DFT results

| Crystal | System | Theory | Remark | Transition level above valence band of amorphous HfO2 (+4/+2) [eV] |
|---|---|---|---|---|
| vacant O site with 2 additional H near the a-HfO2/a-SiO2 interface (model #2) | 1.0 Å into the a-HfO2 from interface 1 | HSE06 | one site in one model; the passivant doesn't stay bonded at the defect; a nearby site is lower; a lower state of another sort isn't counted; this method missed its lab check | 2.79 |